r2SCAN+rVV10 with HSE06 band edges gives B on the S site in rhombohedral MoS₂ (on the 3a site with 3 Mo neighbours at a mean 2.40 Å) a highest stable charge state of 0.00 e and a lowest thermodynamically stable charge state of -1 e. LAK with a full core hole on r2SCAN geometries predicts that the mean spectrum of 32 random O atoms in low-density amorphous structure of InGaZnO₄ at 5.53 grams per cubic centimetre (defect-free, 1 eV broadening, energy scale calibrated to ZnO's measured peak) (remark: not checked against measurements; a learned potential made the glass) has an O K-edge peak absorption cross section (single peak) of 0.89 Mb. DD-r2SCAN gives C in an interstitial position in beta-Si₃N₄ (in its lowest form at each charge) (remark: not checked against measurements) a defect relaxation volume for q = 0 of 5.0 Å^3. r2SCAN + Landauer transport gives the hcp Ru(10-10)/6.9 F atoms per nm²/hcp Ru(10-10) junction (listed from the bottom up, close-packed rows parallel) (remark: this method missed its lab check on sharp joins of pure metals; an idealized interface; a lower structure may exist) a specific resistance (resistance × area) of 0.715 fΩ m², a 1 − T̄ (T̄ = mean electron transmission probability) of 50.3 % and a Landauer conductance per unit cross-sectional area of 0.7035 ×10¹⁵ S/m². HSE06 on r2SCAN+rVV10 geometries predicts that layered h-Al₀.₇₅Sc₀.₂₅N (constrained flat) with 18.8 cat.% Zn and charge-compensating nitrogen vacancies (6.25% of N sites) (stress-free, one quasi-random Al27Sc12Zn9N45 cell) (remark: not checked against measurements) has a relative energy with respect to the wurtzite phase of 52.4 meV per formula unit. r2SCAN predicts that O solute occupying an interstitial site at a Σ75 (3 -4 0)/(2 -11 10) asymmetric boundary in bcc W, θ = 52.2° (site ranked 83 of 117 from the most stable by a learned potential, 0.66 solute atoms per nm²) has a minimum O-W distance of 1.98 Å, a QTAIM (Bader) atomic charge of the O solute of -1.35 e and a Voronoi cell volume of the O solute of 9.5 Å^3. ωB97M-V without VV10//ωB97X-D3(BJ) gives gaseous IrF2(OH) (name: difluoro(hydroxo)iridium) (remark: not checked against measurements) a mean static electronic polarizability volume α′ of 6.36 Å^3. DD-PBE0 on HSE06 geometries gives the B-O pair (B_Si–O_C) in 4H-SiC (P6₃mc) (4H polytype, charge 0, spin 1/2, on the hexagonal site of C and the quasi-cubic site of Si, about Cs symmetry, nucleus: Si with 4 C at 1.88 to 1.90 Å, 2.64 Å from the atom with the most spin, mean of 2 alike) (remark: the isotropic part lacks core polarization) an isotropic HFCC of ²⁹Si of -40.2 MHz and a silicon-29 dipolar hyperfine coupling constant (A∥ − A_iso)/2 of -1.59 MHz. transition-state theory on PBE0-D3(BJ) predicts that the gas-phase reaction TiCp2Me2 + HF → TiCp2MeF + CH4 (remark: not checked against measurements; the barrier from the reactants' complex may be much higher) has a base-10 logarithm of the per-molecule reaction rate in s⁻¹ at 200 °C and p(co-reactant) = 100 Pa of -0.6, a base-10 logarithm of the per-molecule reaction rate in s⁻¹ at 300 °C and p(co-reactant) = 100 Pa of -0.1 and a base-10 logarithm of the per-molecule reaction rate in s⁻¹ at 400 °C and p(co-reactant) = 100 Pa of 0.3. HSE06 on r2SCAN+rVV10 geometries predicts that iron-doped tetragonal ZrO₂ (space group P42/nmc) with Fe on 6.25% of its cation sites and compensating vacancies on 1.56% of its O sites (stress-free, one quasi-random Zr30Fe2O63 cell) (remark: not checked against measurements) has an offset of the highest occupied level from that of the polar Pca2_1 phase, aligned at the anions of -0.05 eV and a conduction-band offset relative to the polar Pca21 phase (anion-aligned) of -0.07 eV. ωB97M-V/SMD//B3LYP-D4 predicts that the oxidative attack of the HO₂⁻ ion in water on the Si–Si bond of SiH₂-Si at a (100)-type edge of the hydrogen-terminated Si10 cage model of silicon (3 further explicit waters, etchant at 1 mol/L, multistep oxidation) (remark: this method missed its lab check) has a contribution of the gas-phase electronic energy to Δ‡G at T = 25 °C of -111.7 kJ/mol, a continuum solvation correction ΔΔG_solv to the free-energy barrier at 25 °C of 99.4 kJ/mol, a zero-point component ΔE_ZPE of the Gibbs activation energy at 25 °C of 3.6 kJ/mol, a finite-temperature enthalpy correction to the Gibbs free energy barrier (without ZPVE) at 25 °C of 2.0 kJ/mol and an activation entropy term −TΔS‡ at 25 °C of 51.7 kJ/mol. one-shot HSE06 on r2SCAN+rVV10 orbitals and geometries predicts that a free-standing (101) film of 8 cation layers cut from polar orthorhombic (Pca21) Hf0.5Zr0.5O2 (polar axis c, Hf and Zr in alternate planes, with 3 × (O replaced by NH) on each face per 37 Å² cell) (remark: this method missed its lab check; it may have no barrier to the lower form; sensitive to the arrangement of H; only metastable; the k-mesh can miss a band edge) has an E_vac − E_VBM(bulk) at the positive polar surface of 5.87 eV and an E_vac − E_VBM(bulk) at the negative polar surface of 7.70 eV.